DFT results

ZnNiP2S6 in P2_1, (031) surface plane | r2SCAN+rVV10 | surface energy: 0.38 J m⁻²
Si2(CN2)N2 in Aea2, neutral missing Si atom | DFT-r2SCAN | change in total supercell magnetisation on introducing a vacancy: 0.00 Bohr magnetons
KNbN2 in P41212 | DFT-r2SCAN | volume: 18.6 Å³/atom
La12OCl34 in P-1 | DFT-r2SCAN | crystallographic density D_x: 3.72 g/cc | ΔE vs. competing phases: 33 meV atom⁻¹ | cohesive energy E_c: 4.81 eV atom⁻¹
Hf3Zr4TaC4N4 in I4/mmm, interstitial H | DFT-r2SCAN (remark: in a cell of 16 atoms) | binding energy of an extra hydrogen atom to the host lattice: -1.63 eV | excess volume of the cell with one added H atom over the pristine cell: 2.8 Å³
Ca9Sb2(BO3)3As in P63/mmc | DFT-r2SCAN | crystallographic density D_x: 3.33 g/cc | ΔE vs. competing phases: 0 meV atom⁻¹ | cohesive energy E_c: 5.56 eV atom⁻¹
BeScAlO4 in Pnma | DFT-r2SCAN | shear modulus G: 116 GPa | tensile modulus: 295 GPa
CaZnZrF8 in I-4 | DFT-HSE06 | magnetic moment: 0.00 Bohr magnetons per atom
3C-SiC | DFT-r2SCAN | electronic part of the relative permittivity at the r²SCAN level: 6.52 [expt.: electronic permittivity 6.38 (3C, infrared transmission)]
Sr3Ga2As2S2 in R-3m, neutral missing S atom, S-rich conditions | DFT-r2SCAN | formation energy E_f: 5.29 eV
monoclinic Li2ZrO3 in C2/c | DFT-r2SCAN | crystallographic density D_x: 4.19 g/cc | ΔE vs. competing phases: -18 meV atom⁻¹ | cohesive energy E_c: 5.85 eV atom⁻¹ [expt.: density 4150 kg/m³ (298 K, theoretical density)]
MgAlSbTe in Pmn2_1, Zr on the Al site | the study of a defect in HSE06 (with r2SCAN+rVV10's lattice and size correction) | Zr donor level below the conduction band minimum (HSE06): 1.11 eV | acceptor transition level of the defect above the valence band maximum (HSE06): 2.18 eV | deepest defect transition level measured from the nearer of the VBM and CBM (HSE06): 1.11 eV
ZnGaPS in Pmm2, Cu on the Zn site | the study of a defect (r2SCAN, against HSE06's band edges, with one trapped carrier's self-interaction removed) | E_f(defect) at E_F = (E_V + E_C)/2 for the most favorable chemical potentials: -0.09 eV
HgBe2Te3 in Cc, interstitial H | the study of a defect (r2SCAN+rVV10, against HSE06's band edges) | E_f(defect) at E_F = (E_V + E_C)/2 for the most favorable chemical potentials: 1.74 eV
CaSmHf3N5 in P6_3mc | DFT-r2SCAN | heat of formation: -1.80 eV atom⁻¹
Ta5N6 in P6_3/mcm | DFT-r2SCAN | heat of formation: -1.31 eV atom⁻¹